Calculated properties

1. Sc3MgFe2Si4 [Cm]: DFT-r2SCAN density 3.90 g/cm³, energy above competing phases 72 meV/atom, cohesive energy 4.74 eV/atom, states at Fermi level 0.47 per eV per atom
2. Ta4GaC3 [P3m1]: DFT-r2SCAN energy of formation -0.7 eV per atom